Simulation summary

## O vacancy decorated with 2 H near the interface of Al$_2$O$_3$ on an Ga-terminated GaAs(001) substrate, 0.1 Å into the amorphous Al2O3 from interface 1, the upper cation-terminated (001) face of GaAs against Al2O3
r2SCAN meta-GGA results
remark: one site in one model; the passivant doesn't stay bonded at the defect; includes a wider rearrangement of the stack; the same calculation in HSE06 missed its lab check
energy of the +4/+2 transition level relative to the valence-band edge of GaAs: 0.06 eV